With DFT-r2SCAN, we obtain for CdHgS₂ (cadmium mercury sulfide) [#33] (-1.5% biaxial strain in the (001) plane) an orientationally averaged effective hole mass (harmonic average) of 0.246 m_e, a ΔE vs. the undeformed cell of 3.298 meV/atom and a ⟨σ∥⟩ (tension positive) of -1.367 GPa. With r²SCAN+rVV10, we obtain for Na₆CrFeSi₂C₂O₁₄ [#6] (remark: not the ground state) a largest local spin magnetic moment μ_spin of 4.015 μ_B. Calculations on Ag₆Si (silver silicide) [#166] with SevenNet-l3i5 (machine-learned potential) yield an elastic tensor component C11 of 67.32 GPa, an elastic tensor component C12 of 124.5 GPa, an elastic tensor component C13 of 76.71 GPa, an elastic tensor component C33 of 116.6 GPa and an elastic tensor component C44 of -24.73 GPa. With DFT-HSE06, we obtain for NaB₆C [#38] (+3% biaxial strain in the (001) plane) a lattice constant a of 4.877 Å, a b-axis lattice constant of 9.760 Å, a cell length c of 5.646 Å, a density of 2.469 g/cm3, an avg. NN distance rNN of 1.764 Å and a min. B–1NN distance of 1.596 Å. With MS-B86bl, we obtain for AgZnNbO4 [I-4] a calculated electronic band gap of 2.3 eV. With SOGGA11, we obtain for intermetallic Ta₁₁Mo [#71] a cell volume per atom of 18 Å^3/atom. With DFT-PBEsol, we obtain for a free-standing 2D crystal of WS₂ (tungsten sulfide) a lowest optical phonon frequency at Γ (imaginary shown as negative) of 295.0 cm-1. With DFT-r2SCAN, we obtain for CsAlAsH [#156] (+0.8% biaxial strain in the (0001) plane) a cell volume per atom of 25 Å^3/atom.